Simulation summary

| Formula | Space group | System | Functional | Remark | ¹⁴N Fermi contact hyperfine constant [MHz] | ¹⁴N dipolar HFCC A_dip (A∥ = A_iso + 2A_dip) [MHz] |
|---|---|---|---|---|---|---|
| beta-Si₃N₄ | P6₃/m, #176 | Al dopant on a Si site complexed with a vacant N site, charge +1, spin 1/2, on the N site with 3 Si at a mean 1.73 Å, about Cs symmetry, nucleus: N with 3 Si at 1.69 to 1.77 Å, 1.69 Å from the atom with the most spin | r2SCAN on HSE06 geometries | this charge is never the stable one; in a test radical the isotropic part was over 25% off the all-electron value | 15.6 | 2.44 |